Computed values

* amorphous In-Ga-Zn oxide (In:Ga:Zn = 2:1:1), O atom (bonded to 2 In and 2 Zn; 2.44 Å from the defect) at interstitial H (charge -1; as a hydroxyl; nearest metals In at 2.5 Å, Zn at 2.6 Å, Ga at 2.6 Å, In at 2.6 Å and In at 3.0 Å): r2SCAN (remark: such values missed their lab check; a learned potential made the glass; it may ionize in a larger cell; metals trap two of the electrons, and in HSE06 such forms are almost never as stable as charge +1; includes a lasting rearrangement of the glass; the sign means little, as η is near 1) quadrupole coupling C_Q of ¹⁷O -1.42 MHz, field-gradient asymmetry η 0.97
* amorphous InGaZnO4 of low density (5.53 g/cm³), O atom (neighbours Ga at 1.81 Å (which has 4 O), Ga at 1.83 Å (4 O), In at 2.26 Å (3 O); 2.77 Å from the defect) at an O vacancy holding one H (charge -1; as H on metal; the missing O was bonded to 4 In; nearest metals In at 1.9 Å, In at 2.0 Å, In at 2.5 Å, In at 2.7 Å and Ga at 3.6 Å): LAK on r2SCAN geometries (remark: such values missed their lab check; a learned potential made the glass; metals trap two of the electrons, and in HSE06 such forms are almost never as stable as charge +1; includes a lasting rearrangement of the glass) quadrupole coupling C_Q of ¹⁷O 5.32 MHz, field-gradient asymmetry η 0.44
* amorphous indium-zinc oxide (1:3 In:Zn), O atom (bonded to 2 In and 2 Zn; 2.83 Å from the defect) at an O vacancy (charge 0; the missing O was bonded to 1 In and 3 Zn; nearest metals Zn at 1.7 Å, In at 1.9 Å, Zn at 2.1 Å, Zn at 2.4 Å and Zn at 3.2 Å): LAK on r2SCAN geometries (remark: such values missed their lab check; a learned potential made the glass; it may ionize in a larger cell) quadrupole coupling C_Q of ¹⁷O -1.64 MHz
* amorphous In-Ga-Zn oxide (In:Ga:Zn = 5:1:6), O atom (bonded to 2 In and 1 Zn at 1.89 to 2.03 Å), defect-free, quenched sample 3: LAK on r2SCAN geometries (remark: such values missed their lab check; a learned potential made the glass) quadrupole coupling C_Q of ¹⁷O 5.14 MHz